{"formula": "Pt3In2", "sg": "No. 51", "xc": "r2SCAN", "formation energy [eV/atom]": -0.5}
{"formula": "Pd2ScTe4", "sg": "No. 164", "xc": "r²SCAN+rVV10", "formation energy [eV/atom]": -0.7}